| compound | case | method | remark | result |
|---|---|---|---|---|
| (2×1) Si(100) with F on every dimer atom, one each | etch step (*Si)SiF3 + Br(g) → *Si• + SiBrF3(g) (Br• breaking the last Si-Si back bond; once the site has reacted with 2 F2), cell area 1.18 nm² | rev-vdW-DF2//r2SCAN+rVV10 | r2SCAN+rVV10 missed its lab check on barriers; a barrierless path may exist; semilocal DFT tends to lower or remove radicals' barriers | activation barrier (from the adsorbed state) 0.20 eV |
| dimerized Ge(100)-(2×1), θ(H) = 1 ML, one H on every dimer atom | reaction Ge-H* + SiH2Cl2 → Ge-SiH2Cl* + HCl (ligand exchange on a hydrogen-ended surface), surface supercell of 1.28 nm² | HSE06-D3(BJ)//r2SCAN+rVV10 | not checked against measurements | activation barrier (from the adsorbed state) 1.69 eV; transition-state energy (relative to the separated reactants) 1.25 eV; reverse barrier (from the adsorbed products) 1.19 eV; overall barrier (largest rise from any state to a later one, desorption included) 1.69 eV |
| amorphous SiO2 with 4.1 OH per nm² | reaction (O)2ZrCl2* + H2O → (O)2ZrCl(OH)* + HCl (co-reactant's ligand exchange; following O-H* + ZrCl4 → O-ZrCl3* + HCl and then O-H* + O-ZrCl3* → (O)2ZrCl2* + HCl; the grafted Zr is bonded to two O and one OH of the surface), 1.45 nm² cell | rev-vdW-DF2//r2SCAN+rVV10 | r2SCAN+rVV10 missed its lab check on barriers; one patch of a glass that a learned potential made | activation barrier (from the adsorbed state) 0.87 eV; transition-state energy (relative to the separated reactants) -0.14 eV; reverse barrier (from the adsorbed products) 0.01 eV; overall barrier (largest rise from any state to a later one, desorption included) 1.38 eV |
| clean GaP(110) | etch step NF3(g) → F (on 1 Ga) + NF2 (on 1 P) (NF3 breaking its N-F bond), cell area 1.25 nm² | RPBE//r2SCAN+rVV10 | not checked against measurements | activation barrier (from the adsorbed state) 0.22 eV; transition-state energy (relative to the separated reactants) 0.44 eV; reverse barrier 2.01 eV; overall barrier (largest rise from any state to a later one) 0.44 eV |
| β-Si$_3$N$_4$(0001) surface with 6.0 NH$_2$/nm² and 6.0 NH/nm² | reaction N-H* + Cu(acac)2 → N-Cu(acac)* + Hacac (first ligand exchange), surface supercell of 1.50 nm² | HSE06-D3(BJ)//r2SCAN+rVV10 | r2SCAN+rVV10 missed its lab check on barriers; a higher saddle may lie on the way; the saddle covers only a later part of the step | activation barrier (from the adsorbed state) 0.84 eV; transition-state energy (relative to the separated reactants) -0.34 eV; overall barrier (largest rise from any state to a later one, desorption included) 1.47 eV |
| GaN(0001) surface with hydrogen adatoms | reaction SiH2Cl2(g) + H* → SiH2Cl* + HCl(g) (exchange with a surface group; the molecule's Cl atom bonds to the surface group's H atom, and the rest of the molecule stays on the surface) at a surface Ga atom, θ_H = 0.75 ML, cell area 1.05 nm² | ωB97M-V//r2SCAN+rVV10 | not checked against measurements | activation barrier (from an intermediate) 1.32 eV; transition-state energy (relative to the separated reactants) 0.38 eV; reverse barrier (from an intermediate) 0.74 eV; overall barrier (largest rise from any state to a later one, desorption included) 1.62 eV |
| otherwise hydrogen-terminated Si(001)-2×1 surface | reaction I* + H* → HI(g) (recombinative desorption) at neighbouring atoms of two dimers in one row (Si-I and Ge-H), simulation cell of area 2.36 nm² | r2SCAN+rVV10 | this method missed its lab check on barriers; no saddle was found | activation barrier 2.97 eV |
| hydroxylated MgO(111), with 13.1 bridging OH per nm² | reaction O-H* + O-Mg(EtCp)* → (O)2Mg* + EtCpH (later ligand exchange; following O-H* + Mg(EtCp)2 → O-Mg(EtCp)* + EtCpH; the grafted Mg is bonded to one O and two OH of the surface), simulation cell of area 0.91 nm² | rev-vdW-DF2//r2SCAN+rVV10 | r2SCAN+rVV10 missed its lab check on barriers; no saddle was found | activation barrier 2.49 eV |
| GaAs(110) surface without adsorbates | reaction AsH3(g) → AsH2* + H* (dissociative adsorption; AsH2 goes to the Ga atom and H to the N atom) at two bonded surface atoms (bare Ga and bare N), surface supercell of 1.35 nm² | r2SCAN+rVV10 | this method missed its lab check on barriers | activation barrier (from the adsorbed state) 0.90 eV; transition-state energy (relative to the separated reactants) 0.22 eV; reverse barrier 2.02 eV |